Simulation summary

Q: What does DFT (r2SCAN) give for Mo2SbS2 [P21/m]?
A: The Wulff-averaged surface energy is 0.66 J/m^2, the fraction of the Wulff shape covered by the predominant {hkl} family is 49 %, the degree of flatness of the equilibrium particle shape is 1.87, the equilibrium crystal shape (ECS) elongation is 1.2, the degree of sphericity of the equilibrium crystal habit is 0.80 and the 5 nm particle formation energy is -0.488 eV per atom.